Task: estimate the harmonic transition-state theory on RPBE//rev-vdW-DF2 result for Ru(acac)(CO)$_{2}$* → Ru(CO)$_{2}$* + acac* on Ru(10$\bar{1}$5) (acac: acetylacetonate) (remark: the barrier may be far too high, as the path may not begin at the reactant's lowest pose; DFT didn't follow the whole path).
Answer: decadic logarithm of the forward rate coefficient in s⁻¹ at 200 °C 6.0, decadic logarithm of the forward rate coefficient in s⁻¹ at 300 °C 7.3, decadic logarithm of the forward rate coefficient in s⁻¹ at 400 °C 8.2 and log10(k$_{rev}$/s⁻¹) at 300 °C, per site at unit coverages 1.6

Q: What does harmonic transition-state theory on r²SCAN+rVV10//rev-vdW-DF2 give for the reaction Ti(CH2)* → Ti* + CH2* on Al-terminated Al3Ti(110) (remark: the same calculation in rev-vdW-DF2 missed its lab check on barriers; the program warned about an electronic state)?
A: The decadic logarithm of the forward rate coefficient in s⁻¹ at 200 °C is 5.5, the decadic logarithm of the forward rate coefficient in s⁻¹ at 300 °C is 6.8, the decadic logarithm of the forward rate coefficient in s⁻¹ at 400 °C is 7.7 and the log10(k$_{rev}$/s⁻¹) at 300 °C, per site at unit coverages is 11.4.

Task: estimate the harmonic transition-state theory on rev-vdW-DF2 result for the reaction CH2C(O)CHC(CH2)O* → CH2C(O)CHC(CH)O* + H* on Rh(111) precovered with 4.0 N per nm² (1.01 nm² cell) (remark: this method missed its lab check on clean surfaces' barriers).
Answer: decadic logarithm of the forward rate coefficient in s⁻¹ at 200 °C 1.7, decadic logarithm of the forward rate coefficient in s⁻¹ at 300 °C 3.9, decadic logarithm of the forward rate coefficient in s⁻¹ at 400 °C 5.4 and log10(k$_{rev}$/s⁻¹) at 300 °C, per site at unit coverages 9.7

Task: estimate the harmonic transition-state theory on r²SCAN+rVV10//rev-vdW-DF2 result for CH$_{3}$C(O)CC(CH$_{3}$)O(a) → CH$_{3}$CCC(CH$_{3}$)O(a) + O(a) on RhAl(110)-Al/Rh (remark: the same calculation in rev-vdW-DF2 missed its lab check on barriers).
Answer: decadic logarithm of the forward rate coefficient in s⁻¹ at 200 °C 4.7, decadic logarithm of the forward rate coefficient in s⁻¹ at 300 °C 6.1, decadic logarithm of the forward rate coefficient in s⁻¹ at 400 °C 7.0 and log10(k$_{rev}$/s⁻¹) at 300 °C, per site at unit coverages 3.3

Task: estimate the harmonic transition-state theory on rev-vdW-DF2 result for SiH$_{4}$* + I* → SiH$_{3}$* + HI* on Si-terminated NbSi$_{2}$(10$\bar{1}$2) (remark: this method missed its lab check on barriers; a lower path, on which other bonds change too, may exist).
Answer: log10 k$_{fwd}$ (s⁻¹ per site, unit coverages) at 200 °C -2.8, log10 k$_{fwd}$ (s⁻¹ per site, unit coverages) at 300 °C 0.1, log10 k$_{fwd}$ (s⁻¹ per site, unit coverages) at 400 °C 2.2 and log10(k$_{rev}$/s⁻¹) at 300 °C, per site at unit coverages 10.1

Task: estimate the harmonic transition-state theory on rev-vdW-DF2 result for the splitting of adsorbed C2 into 2 adsorbed carbon atoms on the aluminum-terminated (110) face of Al$_{3}$Ta (remark: this method missed its lab check on barriers; a much lower path may exist).
Answer: decadic logarithm of the forward rate coefficient in s⁻¹ at 200 °C -10.6, decadic logarithm of the forward rate coefficient in s⁻¹ at 300 °C -6.4, decadic logarithm of the forward rate coefficient in s⁻¹ at 400 °C -3.5 and log10(k$_{rev}$/s⁻¹) at 300 °C, per site at unit coverages 4.3

Q: What does harmonic transition-state theory on r²SCAN+rVV10//rev-vdW-DF2 give for CH$_{3}$NH(a) → CH$_{2}$NH(a) + H(a) on CoAl(110)-Al/Co (remark: the same calculation in rev-vdW-DF2 missed its lab check on barriers; the slab's lower magnetic state isn't used)?
A: The decadic logarithm of the forward rate coefficient in s⁻¹ at 200 °C is 9.7, the decadic logarithm of the forward rate coefficient in s⁻¹ at 300 °C is 10.2, the decadic logarithm of the forward rate coefficient in s⁻¹ at 400 °C is 10.6 and the log10(k$_{rev}$/s⁻¹) at 300 °C, per site at unit coverages is 1.9.

Task: estimate the harmonic transition-state theory on RPBE//rev-vdW-DF2 result for the reaction SiF2I2* → SiFI2* + F* on Co/Si-terminated CoSi(100) (remark: only an estimate, as no saddle converged).
Answer: decadic logarithm of the forward rate coefficient in s⁻¹ at 200 °C 3.6, decadic logarithm of the forward rate coefficient in s⁻¹ at 300 °C 5.3, decadic logarithm of the forward rate coefficient in s⁻¹ at 400 °C 6.4, log10(k$_{rev}$/s⁻¹) at 300 °C, per site at unit coverages -3.2 and log10 of the reactive sticking probability at 300 °C -10.9